Computed values

- single-layer MoSSe (S side down)/1T-TaS2 interface: r2SCAN+rVV10 vacuum level shift on adding the 2D layer -0.804 eV
- single-layer MoS2/1T-TaS2 interface: r2SCAN+rVV10 vacuum level shift on adding the 2D layer -0.065 eV
- monolayer ZrNCl on 1T-TaSe2: r2SCAN+rVV10 vacuum level shift on adding the 2D layer -0.086 eV
- monolayer GaTe on WSi2(110): r2SCAN+rVV10 vacuum level shift on adding the 2D layer -0.402 eV
- single-layer BiOBr/1T-TaS2 interface: r2SCAN+rVV10 vacuum level shift on adding the 2D layer -0.061 eV
- single-layer antimonene/TaC(100) interface: r2SCAN+rVV10 vacuum level shift on adding the 2D layer 0.322 eV